DFT results

With r²SCAN+U, we obtain for Cu2Mn3V(PO4)6 in P1 a saturation magnetisation μ_0M_s of 0.16 T.

Calculations on Ni3PtO6 in R3 with r²SCAN+U yield a saturation magnetisation μ_0M_s of 0.47 T and a spin polarization P at the Fermi energy of 100 %.